Simulation summary

We ran HSEsol on Cs2Te2 in No. 55 and found that its calculated lowest direct bandgap is 1.89 eV, its calculated energy gap including spin-orbit interaction is 1.70 eV, its mass per unit volume is 5.01 g/cm3 and its energy above the lowest-energy combination of other phases is -28 meV atom⁻¹.